Calculated properties

r2SCAN meta-GGA predicts that the orthorhombic Rh$_{3}$GeBi$_{2}$(100) surface (Cmc2$_{1}$) (17.4 Å film) has an avg. NN distance r$_{NN}$ of 2.530 Å, a z$_{max}$ − z$_{min}$ of the slab's atomic positions of 15.88 Å and a shortest interatomic distance of 2.392 Å. HSE06 hybrid DFT predicts that Ag incorporated on the Pt sublattice (AgPt) in rhombohedral PtPd$_{3}$Al$_{3}$Si (R3) (1 in 4) has a N(E) within ~0.4 eV of E$_{F}$ of 0.215 states/eV per atom. r2SCAN+SOC predicts that the (11-20) surface of MgZrO3 (R-3) (5.3 Å film) has an electron affinity of 2.35 eV. HSE06 hybrid DFT gives the (111) surface of Cs2PoAt6 (Fm-3m) (20.7 Å film) a theoretical electronic band gap of 1.77 eV. HSE06 hybrid DFT predicts that the tetragonal LaAuZn$_{2}$In(100) surface (I-4m2) (6.5 Å film) has a theoretical electronic band gap of 0.00 eV. DFT-LDA gives zinc-blende BeS (F-43m) a theoretical widest band gap in the vicinity of the Fermi level of 3.851 eV and a theoretical energy gap between occupied and unoccupied states of 3.851 eV. As measured, it has a band gap of 5.5 eV. rVV10 predicts that Pt3Pd5 (R-3m) has a N(E) within ~0.4 eV of E$_{F}$ of 1.640 states/eV per atom. r2SCAN meta-GGA gives a neutral In-on-Ga antisite (InGa) (site 2 of 3) in monoclinic In$_{4}$Ga$_{3}$AlSb$_{8}$ (Cm) (32-atom cell) an average displacement of first-nearest-neighbor atoms away from the defect site of 0.117 Å and a largest host-atom relaxation distance of 0.149 Å. HSEsol gives CaBe2Ge2-type SrPd$_{2}$Sb$_{2}$ a theoretical electronic band gap of 0.00 eV. In the lab, SrPd2Sb2 (P4/nmm) shows a band gap of 0 eV (CaBe2Ge2 type, a metal, no gap). DFT (PBEsol) predicts that orthorhombic GdY$_{3}$Cu$_{2}$O$_{8}$ (Amm2) has a net spin moment of 0.50 Bohr magnetons per atom. DFT-LDA gives the monoclinic CsHgFCl$_{2}$(010) surface (P2$_{1}$/m) (4.5 Å film) (remark: doubtful: the cells may differ in a second way, such as a distortion that only some of them made, so their differences needn't come from the stated change) an ionization potential (IP) of 6.66 eV. revTPSS predicts that Hf incorporated on the Sc sublattice (HfSc) in tetragonal ScAlGe (P4/nmm) (1 in 8) (remark: doubtful: it includes the strain energy of another functional's geometry) has a substitution energy of 0.29 eV. DFT (PBEsol) gives rhombohedral LaB$_{2}$C (R-3m) a N(E) within ~0.4 eV of E$_{F}$ of 0.303 states/eV per atom. rSCAN predicts that As substituting for Si (next to 3 Ge and 1 Si) in Ge3Si (C2) (1 in 6) (remark: doubtful: it includes the strain energy of another functional's geometry) has a substitution energy of 0.33 eV. HSE03 gives the (100) surface of CaAuCuGe2 (I-4m2) (10.6 Å film) a theoretical electronic band gap of 0.00 eV. MACE-MPA-0 (machine-learned potential) predicts that Ni3Pd2Ag3 (C2) has a volume of 14.7 A^3/atom. HSE06+D3(BJ) predicts that In incorporated on the Sn sublattice (InSn) in monoclinic SnH$_{2}$F$_{2}$ (P2$_{1}$) (1 in 6) (remark: doubtful: differences from other cells or methods may come from unequal k-meshes, smearings or other settings) has a maximum local spin moment of 0.212 Bohr magnetons. r2SCAN meta-GGA gives Ba3Sc2Bi4 (C2/m) a reciprocal of the direction-averaged inverse hole effective mass of 0.586 m₀, a VRH shear modulus G of 13.08 GPa, a polycrystalline Young's modulus (Hill) of 33.32 GPa, a Poisson's ratio (Voigt–Reuss–Hill average) of 0.274 and a speed of sound (longitudinal, polycrystalline) of 2.601 km s⁻¹. optB88-vdW predicts that the tetragonal MgFe$_{4}$Sn$_{6}$(100) surface (I-42m) (9.8 Å film) has a N(E) within ~0.2 eV of E$_{F}$ of 0.766 states/eV per atom and a maximum local spin moment of 2.681 Bohr magnetons. MACE-MPA-0 (machine-learned potential) predicts that HfTiSiGe (P21/m) (remark: without LO-TO splitting) has a top zone-centre optical mode of 389 cm^-1. HSE06 hybrid DFT predicts that Cl substituting for I (4-fold site) in Rb3Li2I5 (Immm) (1 in 25) has a unit-cell parameter a of 4.571 Å, a length of lattice vector b of 6.277 Å, a lattice parameter c of 27.13 Å, an avg. dopant–NN distance (4 neighbors) of 2.487 Å and a relative change in mean atomic volume of -0.773 %. HSE06 hybrid DFT gives a neutral interstitial O atom (O$_{i}$) in tetragonal PdAu$_{6}$Cu (P4/mmm) (32-atom cell, from the pure elements) (remark: doubtful: it includes the strain energy of another functional's geometry) a formation energy of 1.80 eV. DFT (PBEsol) gives a neutral Zn monovacancy (VZn) (site 2 of 2) in tetragonal MgTiRh$_{4}$Zn$_{2}$ (P4/mmm) (32-atom cell, from the pure elements) a formation energy of 3.14 eV. vdW-DF3-opt2 predicts that trigonal NaInTiF$_{6}$ (P312) has a theoretical widest band gap in the vicinity of the Fermi level of 3.163 eV and a theoretical energy gap between occupied and unoccupied states of 3.163 eV. SCAN+rVV10 gives the monoclinic Ba$_{5}$SnS$_{6}$(010) surface (C2/m) (6.6 Å film) (remark: doubtful: it includes the strain energy of another functional's geometry) a surface energy of 0.85 J m-2. HSE06 hybrid DFT predicts that the trigonal B$_{4}$P$_{3}$As(11-20) surface (P3m1) (6.5 Å film) has a theoretical electronic band gap of 2.05 eV. r2SCAN meta-GGA gives the tetragonal ScTe$_{4}$(100) surface (P4/mcc) (12.6 Å film) a surface energy of 0.15 J m-2. MS-B86bl predicts that a neutral S self-interstitial (S$_{i}$) in monoclinic Sc$_{6}$Se$_{5}$S (C2/m) (36-atom cell) has a N(E) within ~0.4 eV of E$_{F}$ of 0.405 states/eV per atom. HSE12s gives an ultrathin sheet of monoclinic W$_{2}$Mo$_{3}$S$_{4}$Se$_{6}$ (Cm) (1 layer) an electron affinity of 3.96 eV. SevenNet-0+D3(BJ) (machine-learned potential) gives triclinic AsNbO$_{4}$ (P-1) a formation enthalpy of -1.95 eV per atom. r2SCAN meta-GGA predicts that D022 VPt$_{3}$ has a N(E) within ~0.4 eV of E$_{F}$ of 0.848 states/eV per atom, a spin polarisation in the vicinity of the Fermi level of 36.34 % and a maximum local spin moment of 1.326 Bohr magnetons. Experiment gives VPt3 (phase not stated) an ordered moment of 1 μB (for V, 1.7 K, atomically ordered). HSE06 hybrid DFT gives tetragonal La$_{5}$AgTe$_{8}$ (I-4) a theoretical widest band gap in the vicinity of the Fermi level of 1.611 eV and a theoretical energy gap between occupied and unoccupied states of 1.611 eV.